Calculated properties

Calculations on Rh on C's site in 4H-SiC [P63mc] (4H polytype, quasi-cubic (k) C site, charge +1, no free-carrier scattering, 1e20 defects/cm³, averaged over directions) with HSE06 (partly with r2SCAN force constants) + T-matrix and Boltzmann transport (remark: the same calculation in r2SCAN missed its lab check on dopants that give free carriers; the defect's scattering is probably a little low; from a small supercell, whose images affect the defect strongly) yield a lattice thermal conductivity at 300 K (free paths limited by boundaries to 20 nm) of 23.6 W/(m K), a lattice thermal conductivity at 300 K (free paths limited by boundaries to 100 nm) of 46.8 W/(m K) and a lattice thermal conductivity at 300 K (free paths limited by boundaries to 1000 nm) of 72.6 W/(m K).